Computed values

crystal & space group & functional & result \\
\hline
Cr$_{3}$RhIr$_{2}$ & Imma, orthorhombic & r2SCAN & maximum sphere-projected spin moment 2.74 μB; ΔE (lowest non-altermagnetic order minus lowest altermagnetic order) -101 meV per magnetic atom \\
Sc$_{2}$Fe$_{3}$Si$_{5}$ & P4/mnc, tetragonal & r2SCAN & maximum sphere-projected spin moment 0.43 μB; splitting between spin-up and spin-down bands averaged over the top 1 eV of filled states 0.018 eV; mean spin-splitting energy over the first 1 eV of the unoccupied bands 0.022 eV; highest degree of spin polarisation of an electric current 6 %; ΔE (lowest non-altermagnetic order minus lowest altermagnetic order) 0.6 meV per magnetic atom \\
SnVSe$_{2}$ & P$\bar{6}$m2, hexagonal & r2SCAN & maximum sphere-projected spin moment 1.20 μB \\
Ag(VO)$_{2}$(PO$_{4}$)$_{2}$ & P2$_{1}$/c, monoclinic & r2SCAN+U & maximum sphere-projected spin moment 0.72 μB; ΔE (lowest non-altermagnetic order minus lowest altermagnetic order) -2.5 meV per magnetic atom \\
ScMn6Sn2Ge4 & P6/mmm & r2SCAN & maximum sphere-projected spin moment 2.53 μB; ΔE (lowest non-altermagnetic order minus lowest altermagnetic order) -169 meV per magnetic atom \\
Tl$_{2}$MnZr$_{2}$S$_{6}$ & C2/m, monoclinic & r2SCAN+rVV10 & maximum sphere-projected spin moment 4.33 μB \\
BiMnSe$_{2}$I & C2/m, monoclinic & r2SCAN+rVV10 & maximum sphere-projected spin moment 4.41 μB \\
KCaPdF$_{6}$ & Imma, orthorhombic & r2SCAN & maximum sphere-projected spin moment 0.60 μB; splitting between spin-up and spin-down bands averaged over the top 1 eV of filled states 0.004 eV; mean spin-splitting energy over the first 1 eV of the unoccupied bands 0.004 eV; ΔE (lowest non-altermagnetic order minus lowest altermagnetic order) 0.0 meV per magnetic atom \\
Gd$_{2}$CdS$_{4}$ & Fd$\bar{3}$m, cubic & r2SCAN+rVV10 & maximum sphere-projected spin moment 6.96 μB; splitting between spin-up and spin-down bands averaged over the top 1 eV of filled states 0.025 eV; mean spin-splitting energy over the first 1 eV of the unoccupied bands 0.027 eV; ΔE (lowest non-altermagnetic order minus lowest altermagnetic order) 0.0 meV per magnetic atom \\
Ba$_{2}$Gd$_{2}$Co$_{4}$O$_{11}$ & P2/m, monoclinic & r2SCAN+U & maximum sphere-projected spin moment 6.91 μB \\
Li2NbF6 & P-31m & r2SCAN & maximum sphere-projected spin moment 0.50 μB \\
PaIBr & C2/m, monoclinic & r2SCAN+rVV10 & maximum sphere-projected spin moment 1.10 μB \\
Ba$_{3}$Cr$_{2}$TaO$_{9}$ & Ama2, orthorhombic & r2SCAN+U & maximum sphere-projected spin moment 2.09 μB; splitting between spin-up and spin-down bands averaged over the top 1 eV of filled states 0.053 eV; mean spin-splitting energy over the first 1 eV of the unoccupied bands 0.11 eV; ΔE (lowest non-altermagnetic order minus lowest altermagnetic order) 1.0 meV per magnetic atom \\
Zr$_{3}$FeZn$_{2}$ & P4/mmm, tetragonal & r2SCAN & maximum sphere-projected spin moment 1.77 μB \\
K$_{4}$OsO$_{4}$ & I4/m, tetragonal & r2SCAN & maximum sphere-projected spin moment 0.81 μB \\
CsCuCdF$_{6}$ & Imma, orthorhombic & r2SCAN & maximum sphere-projected spin moment 1.16 μB; splitting between spin-up and spin-down bands averaged over the top 1 eV of filled states 0.038 eV; mean spin-splitting energy over the first 1 eV of the unoccupied bands 0.013 eV; ΔE (lowest non-altermagnetic order minus lowest altermagnetic order) 2.1 meV per magnetic atom \\
Ca2CrPt7P3 & I-4m2 & r2SCAN & maximum sphere-projected spin moment 3.50 μB \\
Mg2FeRuP2 & Ibam & r2SCAN & maximum sphere-projected spin moment 1.53 μB \\
CeAuSb & P6$_{3}$/mmc, hexagonal & r2SCAN+rVV10 & maximum sphere-projected spin moment 1.08 μB; ΔE (lowest non-altermagnetic order minus lowest altermagnetic order) -42 meV per magnetic atom \\
Ba$_{3}$Th$_{2}$UN$_{6}$ & C2/m, monoclinic & r2SCAN & maximum sphere-projected spin moment 0.86 μB \\
Ir$_{2}$MnGa & P4/mmm, tetragonal & r2SCAN & maximum sphere-projected spin moment 3.75 μB \\
RaN & C2/m, monoclinic & r2SCAN+rVV10 & maximum sphere-projected spin moment 0.24 μB \\
K$_{2}$TiCl$_{4}$F & P4/mmm, tetragonal & r2SCAN+U+rVV10 & maximum sphere-projected spin moment 0.69 μB \\
AgAuCr$_{2}$Se$_{4}$ & P$\bar{6}$m2, hexagonal & r2SCAN & maximum sphere-projected spin moment 2.89 μB; splitting between spin-up and spin-down bands averaged over the top 1 eV of filled states 0.007 eV; mean spin-splitting energy over the first 1 eV of the unoccupied bands 0.027 eV; ΔE (lowest non-altermagnetic order minus lowest altermagnetic order) 1.6 meV per magnetic atom \\
Cr$_{2}$MnZn & P4mm, tetragonal & r2SCAN & maximum sphere-projected spin moment 3.80 μB \\
Mn$_{2}$ZrGe$_{4}$O$_{12}$ & P4/nbm, tetragonal & r2SCAN+U & maximum sphere-projected spin moment 4.22 μB; splitting between spin-up and spin-down bands averaged over the top 1 eV of filled states 0.008 eV; mean spin-splitting energy over the first 1 eV of the unoccupied bands 0.017 eV; ΔE (lowest non-altermagnetic order minus lowest altermagnetic order) 0.5 meV per magnetic atom \\
RbNaTcBr$_{6}$ & P$\bar{3}$1c, trigonal & r2SCAN+rVV10 & maximum sphere-projected spin moment 2.21 μB \\
VO & Pmmn, orthorhombic & r2SCAN+U & maximum sphere-projected spin moment 2.17 μB \\
Sr$_{2}$CoGe$_{2}$ & C2/m, monoclinic & r2SCAN & maximum sphere-projected spin moment 1.62 μB \\
Pt$_{2}$VGa & P4/mmm, tetragonal & r2SCAN & maximum sphere-projected spin moment 1.79 μB \\
Fe2P2O7 & P21/c & r2SCAN+U & maximum sphere-projected spin moment 3.44 μB; ΔE (lowest non-altermagnetic order minus lowest altermagnetic order) -3.6 meV per magnetic atom \\
Ba$_{2}$IrF$_{8}$ & C2/m, monoclinic & r2SCAN & maximum sphere-projected spin moment 0.50 μB \\